BaAgB9O15 (space group R3c, no. 161) by r2SCAN meta-GGA => u_rms of Ag along c at 298 K 0.220 Å, root mean square atomic displacement (Ag, ⊥ c, 298 K) 0.117 Å, u_rms of Ba along c at 298 K 0.132 Å, root mean square atomic displacement (Ba, ⊥ c, 298 K) 0.104 Å, u_rms of B along c at 298 K 0.092 Å, root mean square atomic displacement (B, ⊥ c, 298 K) 0.106 Å
BT2 (space group Pnma, no. 62) by r2SCAN meta-GGA => root mean square displacement (RMSD) of O along the crystallographic a axis at 298 K 0.095 Å, r.m.s. amplitude of vibration of oxygen parallel to the b axis at 298 K 0.085 Å, u_rms of O along c at 298 K 0.086 Å